With r²SCAN+rVV10, we obtain for the reaction AlEt3 → AlEt2* + Et* (AlEt3 = triethylaluminium) at a full inhibitor layer of butanethiol (bound by BuSH → C4H9S* + ½ H2; 5.7 per nm²), less one molecule per cell, on Ru(0001) (clean surface) (1.57 nm² periodic slab model) a net Bader charge of the reacting Al atom at the TS of 2.13 e and a net Bader charge of the reacting C atom at the TS of -0.36 e.